{"formula": "HfZrO4", "sg": "Pc", "case": "W on Hf's site next to a vacancy of Zr, polar orthorhombic phase, Hf and Zr in alternate (001) planes, charge -1, spin 1/2, about C1 symmetry, nucleus: Hf with 7 O at 2.01 to 2.29 Å, 4.18 Å from the atom with the most spin", "xc": "DD-PBE0 on HSE06 geometries", "remark": "this charge is never the stable one; the isotropic part lacks core polarization", "isotropic hyperfine coupling constant of ¹⁷⁷Hf [MHz]": 18.2, "¹⁷⁷Hf anisotropic hyperfine parameter b (A∥ = a + 2b) [MHz]": 2.99}
{"formula": "In-Ga-O in the amorphous phase (In:Ga at. ratio 2:1)", "case": "In atom (bonded to 6 O; 2.50 Å from the defect) at an O vacancy holding two H (charge +2; as one H on metal and a hydroxyl; the missing O was bonded to 4 In; nearest metals In at 2.1 Å, In at 2.2 Å, In at 2.5 Å, In at 2.6 Å and Ga at 3.6 Å)", "xc": "DFT (r2SCAN)", "remark": "such values missed their lab check, which had only other elements; a learned potential made the glass", "indium-115 quadrupolar coupling C_Q [MHz]": -270, "asymmetry parameter η of the electric field gradient tensor": 0.55}
{"formula": "baddeleyite-type HfO₂", "case": "Nb–F defect pair (Nb_{Hf}–Fᵢ), charge -2, spin 1, about C1 symmetry, nucleus: F with 3 Hf at 2.19 to 2.40 Å and 5 O at 2.28 to 2.51 Å, part of the defect, 3.26 Å from the atom with the most spin", "xc": "DD-PBE0 on HSE06 geometries", "Fermi contact hyperfine constant for ¹⁹F [MHz]": 1.47, "anisotropic hf coupling A_aniso of ¹⁹F (A∥ = A_iso + 2A_aniso) [MHz]": 2.95, "Voronoi atomic spin population ρ [electrons]": 0.007}
{"formula": "H-passivated Si(100)-2×1 surface made up of H–Si–Si–H dimers", "case": "band of the C-C stretch of CH bonded to two C (mixed with the bend of CH bonded to two C; the 3rd highest in wavenumber of 3 such; one mode per cell) at the reacting site after the step Si-H* + CoCp2 → Si-C5H5* + CoH(C5H5), cell area 1.2 nm²", "xc": "DFT (PBEsol)", "remark": "the product may have lower forms", "mean length of the bonds involved in the stretch [Å]": 1.450}
{"formula": "Ge (Fd-3m) with Mg on 3.12% of the Ge sites (1.4×10²¹ cm⁻³)", "case": "periodic array of neutral dopants, at the undoped r2SCAN lattice, no spin-orbit coupling, conduction band edge taken at L", "xc": "TASK on r2SCAN geometries", "remark": "not checked against measurements", "change in energy with doping of the lowest level arising from valence band edge splitting [eV]": -0.950, "spectral weight of the lowest sublevel of the split valence band edge [%]": 14, "ΔE on doping of the 2nd-lowest split VBM level [eV]": 0.352, "spectral weight (SW) of the second lowest of the levels split from the top of the valence band [%]": 83}
{"formula": "bare Ru(0001)", "case": "loss peak (mostly the symmetric C-H stretch of CH3 bonded to Al) in the infrared difference spectrum (after less before, reacting groups only, field normal to the surface, 20 cm-1 line width) of the step AlMe2* → AlMe* + Me* (earlier: AlMe3 monomer dissociates at its bond to Me), 1.0 nm² cell", "xc": "r2SCAN+rVV10", "remark": "not checked against measurements; one Me had left the Al atom beforehand, which the equation doesn't show; other bonds also changed, which the equation doesn't show; the product may have lower forms", "IR intensity loss per cell (equivalent single line of the same peak height) [km/mol]": 4.5}
{"formula": "H-passivated Ge(001)-(2×1)", "case": "reaction SiHCl3(g) + H* → SiHCl2* + HCl(g) (exchange with a surface group; the molecule's Si atom gives one of its own H atoms to the leaving group, and takes the surface's) at a surface Sn atom next to Ge, 2.56 nm² surface cell", "xc": "transition-state theory on r2SCAN+rVV10", "remark": "not checked against measurements", "log rate (base 10, s⁻¹ per free site) with the gas at 1 Torr as the initial state, at 300 °C": -10.2, "log rate (base 10, s⁻¹ per free site) with the gas at 1 Torr as the initial state, at 400 °C": -8.3, "log rate (base 10, s⁻¹ per free site) with the gas at 1 Torr as the initial state, at 500 °C": -6.9, "log10 of the rate constant in s⁻¹ from an intermediate at 300 °C": -1.9, "log10 of the rate constant in s⁻¹ from an intermediate at 400 °C": 0.3, "log10 of the rate constant in s⁻¹ from an intermediate at 500 °C": 1.9}
{"formula": "ordered In₀.₅Ga₀.₅As", "case": "primary knock-on arsenic atom, zinc blende, CuAu-type order, NN shell 2 Ga + 2 In, N = 144 atoms, 0 K, recoil direction d = [1, -0.03, 0.14] at 47° to the nearest bond, impact parameter 1.8 Å w.r.t. the Ga atom 4.5 Å ahead, one trajectory, E_recoil = 11.9 eV", "xc": "RPBE on r2SCAN geometries", "remark": "not checked against measurements", "excess potential energy ΔE_pot over the pristine lattice at the trajectory's highest-energy snapshot [eV]": 8.60}